PdMg2 in I41/amd, V_Pd^×, supercell of 48 atoms, under magnesium-rich conditions
functional: optB88-vdW
remark: doubtful: it includes the strain energy of another functional's geometry
defect formation energy: 0.32 eV

InPdZr6 in Pm-3, V_Pd^×, 32-atom cell, μ_i = μ_i(pure element)
functional: r2SCAN+SOC
remark: doubtful: it includes the strain energy of another functional's geometry
defect formation energy: 3.96 eV

W2Ti2C3 in R3m, V_C^× (next to 6 W), 28-atom cell, μ_i = μ_i(pure element)
functional: PET-OMat-S (machine-learned potential)
defect formation energy: -0.37 eV

CdCs3H5 in I4/mcm, V_H^× (6-fold site), 36-atom cell, μ_i = μ_i(pure element)
functional: hybrid DFT (HSE06)
defect formation energy: 0.92 eV

SnIn3Au2 in P-4m2, V_In^× (site 3 of 3), 24-atom cell, μ_i = μ_i(pure element)
functional: SevenNet-0 (machine-learned potential)
defect formation energy: 0.59 eV

Ni7PdGe2Si6 in Pm, V_Ni^× (next to 2 Ni, 2 Pd and 6 Si), 32-atom cell, μ_i = μ_i(pure element)
functional: MACE-MPA-0 (machine-learned potential)
defect formation energy: 2.01 eV

Na2HSI in P21/m, V_Na^× (7-fold site), 40-atom cell, μ_i = μ_i(pure element)
functional: DFT (PBEsol)
defect formation energy: 3.51 eV

ordered MgGa1.5Al0.5O4 in C2/m, V_O^× (next to 1 Al, 1 Ga and 2 Mg), 28-atom cell, μ_i = μ_i(pure element)
functional: revTPSS
remark: doubtful: it includes the strain energy of another functional's geometry
defect formation energy: 5.01 eV